Computed values

RbLiTeO<sub>3</sub>·2H<sub>2</sub>O (P1) / r²SCAN / quadrupole coupling size (Li): 0.085 MHz / highest NQR line (Li): 0.044 MHz / field gradient Vzz (Te): -41.2 ×10²¹ V/m² / field gradient's asymmetry (Te): 0.03
Hf<sub>2</sub>Se<sub>3</sub> (hafnium selenide) (C2/c) / HSE / calculated band gap: 0.00 eV